DFT-r2SCAN gives a freestanding 0.77 nm thick membrane with (100) surface orientation, made of orthorhombic NiSi (No. 62) (12 atomic layers, both faces Si-terminated and cut 0.87 Å above the next Ni layer, with 5.4 N atoms/nm² adsorbed in an ordered layer on the top face) (remark: not checked against measurements; partly reconstructed from the ideal cut) a surface binding energy per adsorbed N atom with respect to ½ N<sub>2</sub> (negative if favourable, not ZPE-corrected) of -0.34 eV. LDA on r2SCAN+rVV10 geometries predicts that a vacancy of O at the 180° domain wall on (010) in polar orthorhombic (Pca21) HfO2 (with the tetragonal pattern reversed and the polar layers in register, which is locally Pbca, charge +2, defect at (0.25, 0.75, 0.25) of the non-polar parent's cell, 3-fold O site, one defect per 106 Å² of wall, wall moving with oxygen crossing the cation plane) (remark: not checked against measurements) has a barrier to domain-wall motion in the defect-free reference, same wall area of 1.542 eV.